Task: estimate the MS-PBEl result for a neutral Li interstitial in K2LiSb (Cmcm) (32-atom cell, from the pure elements) (remark: doubtful: it includes the strain energy of another functional's geometry).
Answer: defect formation enthalpy ΔH_f 1.03 eV

Task: estimate the DFT-r2SCAN result for the V(As)^× defect (site 4 of 4) in ordered In0.2Ga0.8As0.8Sb0.2 (Cm) (30-atom simulation cell, with respect to the elemental phases).
Answer: defect formation enthalpy ΔH_f 3.73 eV